| compound | space group | case | functional | remark | surface energy γ [J/m^2] |
|---|---|---|---|---|---|
| Mg2Sc3Pd4 | #164 | (10-10)-oriented surface, slab thickness = 7.9 Å | HISS | doubtful: it includes the strain energy of another functional's geometry | 1.3 |
| tungsten digermanide | #62 | (100)-oriented surface, slab thickness = 12.7 Å | r2SCAN | - | 2.0 |
| TiIrCoSi | #216 | (110)-oriented surface, slab thickness = 4.2 Å | LDA | not the ground state; doubtful: it includes the strain energy of another functional's geometry | 2.0 |
| Ti5Zn2Al | #139 | (100)-oriented surface, slab thickness = 7.9 Å | HSE06 | doubtful: it includes the strain energy of another functional's geometry | 1.9 |
| Nb3N2 | #167 | (10-11)-oriented surface, slab thickness = 8.7 Å | MACE-MPA-0 (machine-learned potential) | - | 2.2 |
| B2 LaTl | - | (110)-oriented surface, slab thickness = 8.3 Å | r2SCAN | - | 0.8 |
| MgMnRhPt | #216 | (110)-oriented surface, slab thickness = 8.6 Å | MACE-MPA-0 (machine-learned potential) | - | 1.5 |
| CoPdNi2 | #156 | (11-20)-oriented surface, slab thickness = 6.4 Å | EAM (force field) | - | 1.9 |
| TiNbAlN | #187 | (11-20)-oriented surface, slab thickness = 4.5 Å | SevenNet-l3i5 (machine-learned potential) | - | 1.9 |
| alpha-gallium oxide | #167 | (11-20)-oriented surface, slab thickness = 7.5 Å | HISS | doubtful: it includes the strain energy of another functional's geometry | 1.6 |
| YbHg | #221 | (110)-oriented surface, slab thickness = 13.0 Å | PET-OMat-S (machine-learned potential) | - | 0.8 |
| BaAsF | #63 | (100)-oriented surface, slab thickness = 8.9 Å | HSE06 | doubtful: it includes the strain energy of another functional's geometry | 0.7 |
| MgLaPd2 | #166 | (11-20)-oriented surface, slab thickness = 9.0 Å | r2SCAN+rVV10 | doubtful: it includes the strain energy of another functional's geometry | 1.3 |
| AuAg4In | #12 | (100)-oriented surface, slab thickness = 13.0 Å | r2SCAN | - | 0.9 |
| In2Ga2BAs5 | #160 | (11-20)-oriented surface, slab thickness = 8.0 Å | LDA | doubtful: it includes the strain energy of another functional's geometry | 0.5 |
| Cs2ZrCl4Br2 | #12 | (001)-oriented surface, slab thickness = 12.2 Å | r2SCAN+SOC | doubtful: it includes the strain energy of another functional's geometry | 0.1 |
| SrMgAg | #129 | (100)-oriented surface, slab thickness = 9.1 Å | HSE06 | doubtful: it includes the strain energy of another functional's geometry | 0.6 |
| Cd2HgS3 | #156 | (11-20)-oriented surface, slab thickness = 4.1 Å | r2SCAN | - | 0.3 |
| HfNiP | #62 | (010)-oriented surface, slab thickness = 3.7 Å | PBEsol | - | 2.3 |
| barium hexafluorostannate | #225 | (001)-oriented surface, slab thickness = 13.6 Å | PBEsol | - | 0.2 |
| Sn2BiSbTe5 | #8 | (010)-oriented surface, slab thickness = 9.3 Å | PBEsol | - | 0.3 |
| ScZrRuIr | #216 | (110)-oriented surface, slab thickness = 11.4 Å | PET-OMAD-S (machine-learned potential) | - | 2.1 |
| BaPd2InAl | P4/nmm | (100) surface, 6.8 Å film | mBEEF | doubtful: it includes the strain energy of another functional's geometry | 0.7 |
| barium titanate | #11 | (001)-oriented surface, slab thickness = 6.3 Å | r2SCAN+rVV10+SOC | doubtful: it includes the strain energy of another functional's geometry | 0.5 |